Computed values

Calculations on the surface reaction CH₃NC(CH₃)O_ads → CH₃C(O)NCH₂_ads + H_ads on single-crystal Ru(0001) with RPBE//rev-vdW-DF2 (remark: not checked against measurements) yield a ΔE_rxn (species adsorbed separately) of -0.19 eV.